{"compound": "Sc4Mo4Sn3Ge", "space_group": "I4mm", "method": "hybrid DFT (HSE06)", "mean atomic volume [A^3/atom]": 19.4}
{"compound": "Ru2CoAl4", "space_group": "#166", "method": "DFT (r2SCAN)", "mean atomic volume [A^3/atom]": 14.1}
{"compound": "InGa2AsSb2", "space_group": "#156", "system": "-4.5% equibiaxial strain in (10-10)", "method": "DFT (PBEsol)", "mean atomic volume [A^3/atom]": 27.1}
{"compound": "TiMoSTe3", "space_group": "#8", "method": "rVV10", "mean atomic volume [A^3/atom]": 25.3}
{"compound": "Ga2Te5", "space_group": "#87", "method": "PET-OMAD-S+D3(BJ) (machine-learned potential)", "mean atomic volume [A^3/atom]": 27.8}
{"compound": "MoAlSb", "space_group": "#107", "method": "DFT (PBEsol)", "mean atomic volume [A^3/atom]": 16.8}
{"compound": "NaBrF2", "space_group": "#194", "system": "-1% [0001] uniaxial strain", "method": "DFT (r2SCAN)", "mean atomic volume [A^3/atom]": 18.0}
{"compound": "YKSTe", "space_group": "#160", "method": "optPBE-vdW", "mean atomic volume [A^3/atom]": 31.1}